Computed values

| Compound | Space group | System | Method | Remark | Result |
|---|---|---|---|---|---|
| Rh<sub>15</sub>Ir<sub>2</sub>Pt<sub>19</sub> | Cm, No. 8 | two solute atoms near each other | r2SCAN+SOC | doubtful: it includes the strain energy of another functional's geometry | interaction energy of the pair (negative for attraction) -0.095 eV |
| CsPdBr3 | C2/c | - | LDA (VWN) | doubtful | hole mass (harmonic mean over directions) 3.183 m_e |
| Zr8NO3 | C2/m | - | DFT-r2SCAN | - | density of states within about 0.4 eV of the Fermi level 0.410 states/eV per atom |
| PdAu | - | (100) film, t<sub>film</sub> ≈ 9 Å, surface ∥ parent {0001}_hex, Hg replacing the outermost Au | DFT (LDA) | doubtful: the cells may differ in a second way, such as a distortion that only some of them made, so their differences needn't come from the stated change | work function 5.13 eV |
| YBO2Se | Cmc21 | (100) surface, 5.6 Å film | vdW-DF | doubtful: it includes the strain energy of another functional's geometry | surface energy 0.44 J/m2 |
| Co<sub>5</sub>Ag<sub>3</sub>(100) surface | Imm2, No. 44 | 6.6 Å thick film | optPBE-vdW | doubtful: it includes the strain energy of another functional's geometry | surface energy 1.42 J/m2 |
| Mg<sub>2</sub>MnSe<sub>3</sub> | Imm2, No. 44 | - | DFT-HSE06 | not the ground state | volume 26.2 Å³/atom |
| ScAl<sub>2</sub>N<sub>3</sub> | P-6m2, No. 187 | - | B3PW91 | - | theoretical widest gap near the Fermi level 4.043 eV; theoretical gap between filled and empty levels 4.043 eV |
| MgP<sub>2</sub>H<sub>10</sub>O<sub>10</sub> | P-1, No. 2 | - | rVV10 | - | theoretical widest gap near the Fermi level 5.179 eV; theoretical gap between filled and empty levels 5.179 eV |
| Ru<sub>3</sub>RhPt<sub>2</sub>(11-20) surface | P3m1, No. 156 | 8.1 Å thick film | DFT-r2SCAN | - | density of states within about 0.2 eV of the Fermi level 1.438 states/eV per atom |
| Zr<sub>3</sub>As<sub>2</sub> | - | (001) film, ≈10-Å-thick layer | HLE17 | - | density of states within about 0.2 eV of the Fermi level 0.825 states/eV per atom |
| Mg<sub>5</sub>Zn<sub>4</sub>Al<sub>4</sub>(101) surface | I4/m, No. 87 | 3.8 Å thick film | DFT-PBEsol | - | work function 3.76 eV |
| HfZrSe<sub>3</sub> | R-3, No. 148 | - | DFT-PBEsol | - | volume 22.5 Å³/atom |
| calcium nickel nitride (CaNiN) | P4<sub>2</sub>/mmc, No. 131 | substitutional C on the N site, site fraction 1/8 | DFT-PBEsol | - | density of states within about 0.4 eV of the Fermi level 0.452 states/eV per atom |
| Nb<sub>5</sub>Te(010) surface | Cmmm, No. 65 | 13.7 Å thick film | PET-OMat-S (machine-learned potential) | - | surface energy 2.52 J/m2 |
| ScCu<sub>2</sub>Si(001) surface | Cmcm, No. 63 | 12.6 Å thick film | WC | - | density of states within about 0.2 eV of the Fermi level 0.322 states/eV per atom |
| Pd8AuSn6 | R-3 | (11-20) surface, 7.8 Å film | DFT-HSE06 | - | density of states within about 0.2 eV of the Fermi level 0.407 states/eV per atom |
| MgLa<sub>2</sub>N<sub>2</sub>(101) surface | I4/mmm, No. 139 | 10.8 Å thick film | HISS+SOC | - | density of states within about 0.2 eV of the Fermi level 0.379 states/eV per atom |
| CoPtZn<sub>2</sub> | P4/mmm, No. 123 | substitutional Al on the Zn site, site fraction 1/16 | DFT-r2SCAN | - | substitution energy -0.83 eV |
| CaY<sub>3</sub> | P6<sub>3</sub>/mmc, No. 194 | substitutional Ba on the Ca site, site fraction 1/6 | DFT-r2SCAN | - | lattice constant a 7.473 Å; lattice constant c 5.848 Å; mean distance from the doped site to its 12 nearest neighbours 3.735 Å; change in volume per atom 1.248 % |
| InGaS<sub>2</sub>Se | Cm, No. 8 | - | DFT-PBEsol | doubtful: the gap is so narrow that the bands may be inverted | hole mass (harmonic mean over directions) 0.837 m_e |
| Ag<sub>9</sub>Cu | P4/m, No. 83 | - | DFT-r2SCAN | - | lattice constant a 6.435 Å; lattice constant c 4.040 Å; density 10.27 g/cm³; mean distance to the nearest neighbour 2.831 Å; shortest distance between two atoms 2.816 Å |
| In<sub>8</sub>GaSn<sub>6</sub> | R-3, No. 148 | - | HISS | - | density of states within about 0.4 eV of the Fermi level 0.388 states/eV per atom |
| Ag<sub>2</sub>CuSn | Pmmn, No. 59 | - | DFT-r2SCAN | - | lattice constant a 4.658 Å; lattice constant b 5.727 Å; lattice constant c 5.192 Å; density 9.543 g/cm³; mean distance to the nearest neighbour 2.859 Å; shortest distance between two atoms 2.851 Å |